DFT results

NiMoO3 (R-3)
functional: rVV10
total magnetic moment per atom: 0.2 μB per atom

Ni₃Ag (Pm3̄m, no. 221)
functional: hybrid DFT (HSE06)
total magnetic moment per atom: 0.5 μB per atom

VCdBr₄ (C2/m, no. 12)
functional: DFT-LDA
total magnetic moment per atom: 0.5 μB per atom

Ba₂LaRuO₆ (R3̄, no. 148), ε_[112̄0] = +2%, uniaxial
functional: PBEsol+SOC
remark: not the ground state
total magnetic moment per atom: 0.3 μB per atom

Ag3PdNi (P2/m)
functional: DFT-LDA
total magnetic moment per atom: 0.0 μB per atom

Ti₄S₃O₃ (C2, no. 5)
functional: DFT (r2SCAN)
total magnetic moment per atom: 0.2 μB per atom

Pt₂CoIn (P4/mmm, no. 123)
functional: hybrid DFT (HSE06)
total magnetic moment per atom: 0.5 μB per atom

GdYIr₃Ga (R3m, no. 160)
functional: PBEsol+U
total magnetic moment per atom: 1.2 μB per atom

ZrMn₂O₆ (P3̄1m, no. 162), P = 10 GPa
functional: r²SCAN0
remark: not the ground state
total magnetic moment per atom: 0.7 μB per atom

AlCo2Ni (P4/mmm)
functional: DFT (r2SCAN)
total magnetic moment per atom: 0.8 μB per atom

PtPO₂F₆ (Cmmm, no. 65)
functional: r²SCAN+D3(BJ)
total magnetic moment per atom: 0.1 μB per atom

SrMoF₆ (P312, no. 149), +0.8% equibiaxial strain in (112̄0)
functional: AM05
total magnetic moment per atom: 0.2 μB per atom